{"compound": "orthorhombic Y2TiSnO6", "space_group": "Ima2", "method": "r2SCAN+rVV10", "density [g/cm³]": 5.61, "energy above competing phases [meV/atom]": 154, "cohesive energy [eV/atom]": 6.61}